When AuCu I (+2% [100] uniaxial strain) is calculated with rMS-RPBEl (remark: doubtful), the strain-induced change in total energy is 2.277 meV per atom.
We ran SCAN on tetragonal HfAlC2 (space group P4/mmm) (-1.2% [001] uniaxial strain) and found that its volume is 11.2 Å³ per atom.
We ran rMS-RPBEl on VInF3 (space group Pm-3m) and found that its maximum local spin moment is 2.684 μ_B.
We ran MACE-MPA-0+D3(BJ) (machine-learned potential) on Hf2ZrS3Se3 (space group P3m1) (at 2 GPa) and found that its volume is 21.9 Å³ per atom.
We ran N12 on defect stannite zinc indium selenide (remark: doubtful) and found that its static dielectric constant κ is 11.0.
We ran HSE on rhombohedral Ta2V3Ni (space group R-3m) and found that its E_form is -0.14 eV/atom.
When CuAl2-type Ta2Ni (biaxial ε_∥ = +1.5%, (001) plane) is calculated with GGA-PBEsol, the lowest optical-branch frequency at the BZ center (negative for an imaginary mode) is 72.80 cm^-1.
We ran GGA-PBEsol on orthorhombic Mg2In (space group Pmmn) and found that its compression modulus is 43 GPa.
We ran r²SCAN on tetragonal SrRuP (space group P4/nmm) and found that its resistivity ρ at 300 K is 33.4 micro-ohm cm.
When monoclinic Ca4PNBr2 (space group P2/m) is calculated with r²SCAN+SOC, the E_form is -1.70 eV/atom.
When tetragonal ZnSnBi2 (space group I-42d) is calculated with PET-OMat-S (machine-learned potential), the volume is 36.3 Å³ per atom.
When hexagonal ZnTe (zinc telluride) (space group P6_422) (+2.25% shear, axes [0001] and [1-100]) is calculated with r²SCANh, the calculated lowest direct bandgap is 1.555 eV, the strain-induced change in total energy is 1.327 meV per atom and the shear stress σ_s is 0.730 GPa. Experiment gives unstrained ZnTe (F-43m) a band gap of 2.26 eV (bulk).
When cubic ScHfIrPd (space group F-43m) is calculated with HSE, the lowest optical-branch frequency at the BZ center (negative for an imaginary mode) is 84.31 cm^-1.
We ran MACE-MPA-0 (machine-learned potential) on trigonal Sr3Ti2SnO9 (space group P-3m1) and found that its compression modulus is 161 GPa.
We ran EV93 on tetragonal B2NP (space group I-42d) and found that its one-third of the trace of the high-frequency dielectric tensor is 7.640, its zero-frequency electronic refractive index (directional average) is 2.764 and its signed birefringence (n_ε − n_ω) is -0.002.
When RbKTl2Ag4Te4 (space group C2/m) is calculated with GGA-PBEsol, the compression modulus is 30 GPa.